Computed values

Task: estimate the PBEsol ΔSCF on r2SCAN+rVV10 geometries result for a Ni atom (bonded to 4 C, and to 2 Al and 2 Ru of the surface) of intact adsorbed NiCp2 on clean (110)-oriented RuAl surface (adsorption density 1.00 nm⁻²) (remark: not checked against measurements; partly dissociated, with a bond stretched by over 18%; less sure for a transition metal in a compound).
Answer: XPS chemical shift of Ni 2p3/2 vs. Ni bonded to 4 C in Ni(CO)4(g) (adsorbate-free surface work function added) -4.49 eV